DFT results

| Formula | System | Theory | Remark | Result |
|---|---|---|---|---|
| attack of HF₂⁻, accompanied by NH₄⁺, that cleaves the Ga–O bond of Ga(OH)₂(H₂O)-OGa(OH)₂(H₂O) (a molecular model of Ga₂O₃) in water | reactants plus 3 explicit H2O, preformed etchant complex conc. 1 M, incoming group attaches to the metal first | r2SCAN-D4/SMD//B3LYP-D4 | this method missed its lab check; the change with temperature is unreliable; the metal has fewer neighbors than in many solids, so may react far more easily than its film; the metal may hold too few waters; ωB97M-V's barriers on metals are below measured ones; forms with a further bridge, which can be much lower, were left out | base-10 logarithm of the per-bond Eyring rate in s⁻¹ at 80 °C and a pre-associated etchant concentration of 1 mol L⁻¹ 8.3 |
| hydrolysis of the Si–O bond in the SiO₂ cluster model Si(OH)₃-OSiH₃ by H2O in aqueous solution | associative pathway in pure water, 6 extra explicit H2O | PBE0-D3(BJ)/SMD//B3LYP-D4 | this method missed its lab check; the change with temperature is unreliable | log10(k_Eyring/s⁻¹) per bond at 80 °C in pure water 0.4; log10(k_Eyring/s⁻¹) per bond at 160 °C in pure water 0.6 |
| Si-N cleavage reaction in the SiN_x wet etch by aqueous H₃PO₄ (model cluster Si(NH₂)(OH)₂-NHSiH₃) | 3 additional explicit water molecules, 1 M etchant, associative mechanism | LC-ωPBE-D3(BJ)/SMD//B3LYP-D4 | this method missed its lab check; the change with temperature is unreliable; probably overstates the barrier, as another protonated group would leave first; ωB97M-V's Si-N barriers are far below those from measured etch rates | log10 of the pseudo-first-order Eyring rate constant per bond in s⁻¹ at 80 °C and 1 mol/L etchant 8.9; log10 of the pseudo-first-order Eyring rate constant per bond in s⁻¹ at 160 °C and 1 mol/L etchant 7.9 |
| aqueous cleavage of the In-O bond of In(OH)2(H2O)-OZn(OH)(H2O)2 (a cluster model of an oxide of In, Ga, Zn or Sn, such as IGZO or ITO) by OH⁻ | reactants plus 3 explicit H2O, etchant conc. 1 M, hydrolysis route | LC-ωPBE-D3(BJ)/SMD//B3LYP-D4 | this method missed its lab check; the change with temperature is unreliable; the metal has fewer neighbors than in many solids, so may react far more easily than its film; the metal may hold too few waters; ωB97M-V's barriers on metals are below measured ones; forms with a further bridge, which can be much lower, were left out | log10 of the pseudo-first-order Eyring rate constant per bond in s⁻¹ at 80 °C and 1 mol/L etchant 7.4 |
| Si–O bond cleavage in the silicon oxynitride cluster model Si(OSiH₃)₂(NH₂)-OSiH₃ by OH⁻ in aqueous solution | 3 additional explicit water molecules, 1 M etchant, associative mechanism | LC-ωPBE-D3(BJ)/SMD//B3LYP-D4 | this method missed its lab check; the change with temperature is unreliable | log10 of the pseudo-first-order Eyring rate constant per bond in s⁻¹ at 80 °C and 1 mol/L etchant 3.1 |
| aqueous reaction between the HF₂⁻ anion and Si(OH)F₂-CH₂SiH₃ (a cluster analogue of SiC or SiCO) that breaks the Si–C linkage | 3 additional explicit water molecules, 1 M etchant, associative mechanism | LC-ωPBE-D3(BJ)/SMD//B3LYP-D4 | this method missed its lab check; the change with temperature is unreliable; B3LYP-D4 and ωB97M-V disagree, so the saddle may be misplaced | log10 of the pseudo-first-order Eyring rate constant per bond in s⁻¹ at 80 °C and 1 mol/L etchant -6.1 |
| HCl-mediated Zr–O bond scission in the ZrO₂ model cluster Zr(OH)₂F-OZr(OH)₃ in water | reactants plus 3 explicit H2O, preformed etchant complex conc. 1 M, incoming group attaches to the metal first | ωB97M-V/C-PCM//B3LYP-D4 | this method missed its lab check; the change with temperature is unreliable; the metal has fewer neighbors than in many solids, so may react far more easily than its film; the metal may hold too few waters; ωB97M-V's barriers on metals are below measured ones; forms with a further bridge, which can be much lower, were left out | base-10 logarithm of the per-bond Eyring rate in s⁻¹ at 80 °C and a pre-associated etchant concentration of 1 mol L⁻¹ 3.0 |
| Si-N cleavage reaction in the SiN_x wet etch by aqueous HF (model cluster Si(NH₂)F₂-NHSiH₃) | 3 additional explicit water molecules, 1 M etchant, associative mechanism | DLPNO-CCSD(T)/CBS//B3LYP-D4 plus ωB97M-V/SMD solvation | this method missed its lab check; the change with temperature is unreliable; ωB97M-V's Si-N barriers are far below those from measured etch rates | log10 of the pseudo-first-order Eyring rate constant per bond in s⁻¹ at 80 °C and 1 mol/L etchant 4.2 |
| Si–F bond-breaking reaction in the aqueous acid hydrolysis of Si(OH)₃-F by H₃O⁺ | 3 additional explicit water molecules, 1 M etchant, associative mechanism | r2SCAN-D4/SMD//B3LYP-D4 | this method missed its lab check; the change with temperature is unreliable; probably too high, as the hydronium must stay beside the bond | log10 of the pseudo-first-order Eyring rate constant per bond in s⁻¹ at 80 °C and 1 mol/L etchant -2.1; log10 of the pseudo-first-order Eyring rate constant per bond in s⁻¹ at 160 °C and 1 mol/L etchant -1.2 |
| HF-mediated Y–O bond scission in the Y₂O₃ model cluster YCl₂(H₂O)-OY(OH)₂(H₂O) in water | microsolvated by 3 extra waters, 1 mol/L etchant, metal binds the entering ligand first | PBE0-D3(BJ)/SMD//B3LYP-D4 | this method missed its lab check; the change with temperature is unreliable; the metal has fewer neighbors than in many solids, so may react far more easily than its film; the metal may hold too few waters; ωB97M-V's barriers on metals are below measured ones; forms with a further bridge, which can be much lower, were left out | log10 of the pseudo-first-order Eyring rate constant per bond in s⁻¹ at 80 °C and 1 mol/L etchant 7.4 |
| hydrolysis of the Si–Ge bond in the SiGe cluster model SiH(GeH₃)(OH)-GeH₃ by H2O in aqueous solution | +3 explicit H2O, pure H2O, direct, no adduct | ωB97M-V/C-PCM//B3LYP-D4 | this method missed its lab check; the change with temperature is unreliable; ωB97M-V's barriers for Ge and SiGe are far above those from measured etch rates | log10(k_Eyring/s⁻¹) per bond at 80 °C in pure water -2.0; log10(k_Eyring/s⁻¹) per bond at 160 °C in pure water -0.8 |
| reaction of the F⁻ anion with GeF₃–OGe(OH)₃ (model compound for GeO₂) that cleaves the Ge–O linkage in water | 3 additional explicit water molecules, 1 M etchant, associative mechanism | LC-ωPBE-D3(BJ)/SMD//B3LYP-D4 | this method missed its lab check; the change with temperature is unreliable | log10 of the pseudo-first-order Eyring rate constant per bond in s⁻¹ at 80 °C and 1 mol/L etchant 7.4 |
| hydrolysis of the Ge–Ge bond in the SiGe cluster model GeH(GeH₃)(SiH₃)-GeH₃ in aqueous solution | +3 explicit H2O, pure H2O, direct, no adduct | LC-ωPBE-D3(BJ)/SMD//B3LYP-D4 | this method missed its lab check; the change with temperature is unreliable; a lower path may exist; ωB97M-V's barriers for Ge and SiGe are far above those from measured etch rates | log10(k_Eyring/s⁻¹) per bond at 80 °C in pure water -16.1; log10(k_Eyring/s⁻¹) per bond at 160 °C in pure water -11.9 |
| cleavage of the Si–O bond in the Hf silicate model cluster Si(OH)₃-OHf(OH)₃ by aqueous H₃PO₄ | 3 additional explicit water molecules, 1 M etchant, associative mechanism | LC-ωPBE-D3(BJ)/SMD//B3LYP-D4 | this method missed its lab check; the change with temperature is unreliable; the metal has fewer neighbors than in many solids, so may react far more easily than its film; the metal may hold too few waters; forms with a further bridge, which can be much lower, were left out | log10 of the pseudo-first-order Eyring rate constant per bond in s⁻¹ at 80 °C and 1 mol/L etchant 3.6; log10 of the pseudo-first-order Eyring rate constant per bond in s⁻¹ at 160 °C and 1 mol/L etchant 5.5 |
| Si–Si acid hydrolysis of SiH(SiH₃)₂-SiH₃ (silicon cluster model, aqueous, with H₃O⁺) | direct mechanism with no adduct intermediate, 3 additional explicit waters, etchant concentration 1 mol/L | DLPNO-CCSD(T)/CBS//B3LYP-D4 plus ωB97M-V/SMD solvation | this method missed its lab check; the change with temperature is unreliable; probably too high, as the hydronium must stay beside the bond | log10 of the pseudo-first-order Eyring rate constant per bond in s⁻¹ at 80 °C and 1 mol/L etchant -19.6; log10 of the pseudo-first-order Eyring rate constant per bond in s⁻¹ at 160 °C and 1 mol/L etchant -15.4 |
| rupture of the Si–N linkage upon OH⁻ attack on Si(NH₂)₂F–NHSiH₃ (a molecular model of silicon nitride) in aqueous media | 2 additional explicit water molecules, 1 M etchant, associative mechanism | PBE0-D3(BJ)/SMD//B3LYP-D4 | this method missed its lab check; the change with temperature is unreliable; ωB97M-V's Si-N barriers are far below those from measured etch rates | log10 of the pseudo-first-order Eyring rate constant per bond in s⁻¹ at 80 °C and 1 mol/L etchant 3.4 |
| aqueous reaction in which HBr breaks the Sn-O bond of the Sn(CH₃)(OH)₂-OSn(OH)₂CH₃ cluster (a model for a tin-oxo metal oxide resist) | reactants plus 3 explicit H2O, preformed etchant complex conc. 1 M, incoming group attaches to the metal first | PBE0-D3(BJ)/SMD//B3LYP-D4 | this method missed its lab check; the change with temperature is unreliable; rough, as its top isn't a saddle; the metal has fewer neighbors than in many solids, so may react far more easily than its film; the metal may hold too few waters; ωB97M-V's barriers on metals are below measured ones; forms with a further bridge, which can be much lower, were left out | base-10 logarithm of the per-bond Eyring rate in s⁻¹ at 80 °C and a pre-associated etchant concentration of 1 mol L⁻¹ 6.7 |
| the aqueous cleavage of the W-O bond of WO2(OH)-OWO2OH (a cluster model of WO3) by two HF | 3 further explicit waters, etchant at 1 mol/L, its parts already together, a path on which the metal first binds the new group | ωB97M-V/C-PCM//B3LYP-D4 | this method missed its lab check; the change with temperature is unreliable; rough, as its top isn't a saddle; the metal has fewer neighbors than in many solids, so may react far more easily than its film; the metal may hold too few waters; ωB97M-V's barriers on metals are below measured ones; forms with a further bridge, which can be much lower, were left out | base-10 logarithm of the per-bond Eyring rate in s⁻¹ at 80 °C and a pre-associated etchant concentration of 1 mol L⁻¹ 5.8 |
| aqueous cleavage of the Ga-O bond of Ga(OH)2(H2O)-OZn(OH)(H2O)2 (a cluster model of an oxide of In, Ga, Zn or Sn, such as IGZO or ITO) by OH⁻ | reactants plus 3 explicit H2O, etchant conc. 1 M, hydrolysis route | LC-ωPBE-D3(BJ)/SMD//B3LYP-D4 | this method missed its lab check; the change with temperature is unreliable; the metal has fewer neighbors than in many solids, so may react far more easily than its film; the metal may hold too few waters; ωB97M-V's barriers on metals are below measured ones; forms with a further bridge, which can be much lower, were left out | log10 of the pseudo-first-order Eyring rate constant per bond in s⁻¹ at 80 °C and 1 mol/L etchant 6.9 |
| aqueous cleavage of the Si-O bond of Si(OCH3)2(CH=CH2)-OCH3 by OH⁻ | 3 additional explicit water molecules, 1 M etchant, associative mechanism | DLPNO-CCSD(T)/CBS//B3LYP-D4 plus ωB97M-V/SMD solvation | this method missed its lab check; the change with temperature is unreliable | log10 of the pseudo-first-order Eyring rate constant per bond in s⁻¹ at 80 °C and 1 mol/L etchant 0.1 |
| aqueous oxidation of the Si-Si bond of SiH2(OH)-SiH2BH3⁻ (a cluster model of boron-doped silicon) by H2O2 | with 3 extra water molecules treated explicitly, 1 mol L⁻¹ etchant, oxidation via a multistep mechanism | ωB97M-V/C-PCM//B3LYP-D4 | this method missed its lab check; the change with temperature is unreliable | log10 of the pseudo-first-order Eyring rate constant per bond in s⁻¹ at 80 °C and 1 mol/L etchant -6.9 |
| aqueous cleavage of the Si-B bond of Si(OH)3-BH3⁻ (a cluster model of boron-doped silicon) by HF2⁻ | direct mechanism with no adduct intermediate, 3 additional explicit waters, etchant concentration 1 mol/L | LC-ωPBE-D3(BJ)/SMD//B3LYP-D4 | this method missed its lab check; the change with temperature is unreliable; continuum solvation is poor at so high a charge | log10 of the pseudo-first-order Eyring rate constant per bond in s⁻¹ at 80 °C and 1 mol/L etchant -4.2 |
| aqueous Ge-H bond hydrolysis in Ge(GeH₃)₃-H (a Ge model cluster) | +3 explicit H2O, pure H2O, direct, no adduct | PBE0-D3(BJ)/SMD//B3LYP-D4 | this method missed its lab check; the change with temperature is unreliable; ωB97M-V's barriers for Ge and SiGe are far above those from measured etch rates | log10(k_Eyring/s⁻¹) per bond at 80 °C in pure water -16.4; log10(k_Eyring/s⁻¹) per bond at 160 °C in pure water -12.6 |
| Si-Si bond oxidation by peracetic acid in water (Si cluster model Si(OH)₂F-SiH₃) | with 3 extra water molecules treated explicitly, 1 mol L⁻¹ etchant, oxidation via a multistep mechanism | PBE0-D3(BJ)/SMD//B3LYP-D4 | this method missed its lab check; the change with temperature is unreliable | log10 of the pseudo-first-order Eyring rate constant per bond in s⁻¹ at 80 °C and 1 mol/L etchant 3.5 |